formula  symmetry  system  functional  density of states within about 0.4 eV of the Fermi level [states/eV per atom]
Sc$_{3}$Ni$_{4}$P$_{4}$  C2/m  neutral Ni$_{Sc}$ (6-fold site), 33-site supercell  DFT-HSE06  0.272